First-principles data

Calculations on Si substituting for Al (site 3 of 4) in NiCu3Al2 (P3m1) (25% Si) with PBEsol+SOC (remark: doubtful: the cells may be in different spin or electronic states, so their differences needn't come from the stated change) yield a density of states within about 0.4 eV of the Fermi level of 0.529 states/eV per atom and a net spin moment of the cell of 0.305 μB.
Calculations on a Bi dopant on a Ba site in tetragonal barium tungsten oxide (sublattice concentration 1/4) with GGA-PBEsol yield a theoretical widest gap near the Fermi level of 3.340 eV and a theoretical gap between filled and empty levels of 0.246 eV.
With PET-OMat-S (machine-learned potential), we obtain for intermetallic Co₄Ni₅Cu (Cm) a bulk modulus of 191 GPa.
Calculations on an Al dopant on a Zn site in intermetallic Ni₄Cu₃Zn (I4/mmm) (sublattice concentration 1/4) with GGA-PBEsol yield a density of states within about 0.4 eV of the Fermi level of 1.114 states/eV per atom.
Calculations on the intermetallic SrPtAuAl₅ (100) surface (Imm2) (10.3-Å-thick slab) with GGA-PBEsol yield a density of states within about 0.2 eV of the Fermi level of 0.427 states/eV per atom.
Calculations on a film with its surfaces parallel to the (100) planes of titanium cobalt germanide (TiCo₄Ge₆) (≈9-Å-thick layer with the outermost Co substituted by Ir, indices in the ordered crystal's lattice basis) with r²SCAN yield a work function of 4.9 eV.
Calculations on a neutral O-site vacancy (4-fold site) in Sr₂ScSbO₆ (C2/m) (30-atom cell, chemical potentials of the pure elements) with SCAN+rVV10 (remark: doubtful: it includes the strain energy of another functional's geometry) yield a defect formation energy of 4.7 eV.
With SCAN, we obtain for a neutral Te-site vacancy (next to 4 Zn) in ordered Mg₀.₂₅Zn₀.₇₅S₀.₇₅Te₀.₂₅ (P3m1) (supercell size: 48 atoms) a theoretical widest gap near the Fermi level of 0.475 eV and a theoretical gap between filled and empty levels of 0.475 eV.
Calculations on the intermetallic Ca₂Mg₂Cu (112̄0) surface (R3̄m) (10.4-Å-thick slab) with HSE yield a work function of 3.3 eV.
With HSE06+D3, we obtain for a 2D slab of HfSSe (Cm) (1-layer-thick film) a theoretical smallest direct gap of 1.641 eV.
With HISS, we obtain for the Zr₃CAs (110) surface (Cmcm) (10.0-Å-thick slab) a work function of 3.4 eV.
Calculations on In substituting for Pd (site 1 of 5) in MgPd14Sb (P4/mmm) (1 in 28) with HSE yield a density of states within about 0.4 eV of the Fermi level of 0.649 states/eV per atom.
Calculations on Pb substituting for Sn in Mg4Au2Sn (R-3m) (1 in 4) with HSE yield a density of states within about 0.4 eV of the Fermi level of 0.294 states/eV per atom.
Calculations on Ta substituting for V in ZrV4Mo (F-43m) (1 in 16) with r²SCAN yield a lattice constant a of 7.188 Å, a mean distance from the doped site to its 6 nearest neighbours of 2.617 Å and a change in volume per atom of 1.519 %.
With HSE, we obtain for Cu substituting for Cr in V3Cr2 (I4/mmm) (1 in 10) a density of states within about 0.4 eV of the Fermi level of 0.687 states/eV per atom.
With r²SCAN+rVV10, we obtain for Sr3Pb5O8 (Cm) a volume of 18 Å³ per atom.
Calculations on Sb substituting for Ge (site 1 of 2) in Al2Ge2O7 (P21/m) (1 in 8) with LDA yield a net spin moment of the cell of 0.927 μB and a largest spin moment on one atom of 0.214 μB.
With r²SCAN, we obtain for intermetallic Zr₂CoPt (Pmc2₁) a lattice constant a of 4.241 Å, a lattice constant b of 5.369 Å, a lattice constant c of 6.223 Å, a density of 10.23 g/cm³, a mean distance to the nearest neighbour of 2.634 Å and a mean distance from Co to its 11 nearest neighbours of 2.845 Å.
With r²SCAN, we obtain for the (110) face of cesium palladium sulfide (Cs₂Pd₃S₄) (Fmmm) (8.1-Å-thick slab) (remark: doubtful: the cells may differ in a second way, such as a distortion that only some of them made, so their differences needn't come from the stated change) a distance between the film's outermost nuclei of 6.822 Å.
Calculations on the (101̄0) face of manganese gallium silicide (Mn₂Ga₂Si) (P3̄m1) (10.4-Å-thick slab) with vdW-DF-cx yield a density of states within about 0.2 eV of the Fermi level of 0.575 states/eV per atom, a spin polarisation near the Fermi level of 12.91 % and a largest spin moment on one atom of 3.526 μB.
With N12, we obtain for Nb6SnS8 (P-3) a density of states within about 0.4 eV of the Fermi level of 0.334 states/eV per atom.
With r²SCAN+D3(BJ), we obtain for an As dopant on a Se site in a sheet of beryllium selenide (As doping level: 12.5%) (remark: doubtful) a work function of 5.7 eV.
Calculations on a 2D slab of lead tin telluride (PbSnTe₂) (Amm2) (3 ML) with rSCAN yield a mean electron mass of 0.12 electron masses.
With r²SCAN, we obtain for intermetallic Nb₂ZrCr (Cmmm) a volume of 18 Å³ per atom.
With r²SCANh, we obtain for a Mo dopant on a Mg site in wurtzite magnesium telluride (sublattice concentration 1/24) a theoretical gap between filled and empty levels of 1.203 eV, a net spin moment of the cell of 4 μB and a largest spin moment on one atom of 3.131 μB.
Calculations on the (11-20) surface of Zr3C2 (R-3m) (8.3 Å film) with r²SCAN yield a mean distance to the nearest neighbour of 2.195 Å, a distance between the film's outermost nuclei of 6.514 Å and a shortest distance between two atoms of 2.104 Å.
Calculations on the intermetallic Au₃Ag₂CuIn₂ (010) surface (Cm) (6.0-Å-thick slab) with GGA-PBEsol yield a work function of 4.5 eV.
With r²SCAN+rVV10, we obtain for the intermetallic Fe₃CoNi₆ (010) surface (P2₁/m) (8.0-Å-thick slab) a theoretical band gap of 0.0 eV.
Calculations on an As dopant on a N site (site 3 of 4) in ordered In₂.₅Ga₀.₅N₂Sb (Cm) (As doping level: 8.33%) with HSE yield a density of states within about 0.4 eV of the Fermi level of 0.082 states/eV per atom.
Calculations on ordered InTe₀.₅Se₀.₅ (P6̄m2) with sX-LDA yield a theoretical widest gap near the Fermi level of 0.378 eV and a theoretical gap between filled and empty levels of 0.378 eV.
Calculations on SrLa2Ir6Si6 (Fmmm) with r²SCAN yield a theoretical band gap of 0.0 eV.
Calculations on a neutral Ga vacancy (site 2 of 6) in InGa6AsSb6 (Cm) (42-atom cell, from the pure elements) with GGA-PBEsol (remark: doubtful) yield a defect formation energy of 2.3 eV.